1. Hg2ZnS3 [Cmc21], (010) surface, 10.5 Å film: r2SCAN+D3(BJ)+SOC (remark: doubtful: it includes the strain energy of another functional's geometry) surface energy per unit area 0.4 J/m^2
2. Ba2Se3 (010) surface [P-1], 14.7 Å film: r2SCAN+SOC (remark: doubtful: it includes the strain energy of another functional's geometry) surface energy per unit area 0.5 J/m^2
3. CrLaS3 (001) surface [Pnma], 6.5 Å film: DFT-r2SCAN surface energy per unit area 0.9 J/m^2
4. ScAl5N6 [P31m], (10-10) surface, 9.6 Å film: DFT-PBEsol surface energy per unit area 2.3 J/m^2
5. AlTaTi (10-10) surface [P63/mmc], 3.9 Å film: DFT (LDA) (remark: doubtful: it includes the strain energy of another functional's geometry) surface energy per unit area 2.8 J/m^2
6. F6NaRe (001) surface [Fm-3m], 4.2 Å film: DFT (LDA) (remark: doubtful: it includes the strain energy of another functional's geometry) surface energy per unit area 0.2 J/m^2
7. AgCo (10-10) surface [P-3m1], 7.0 Å film: EAM (force field) surface energy per unit area 1.1 J/m^2
8. BaSrTe2 (110) surface [P4/mmm], 6.8 Å film: DFT-PBEsol surface energy per unit area 0.3 J/m^2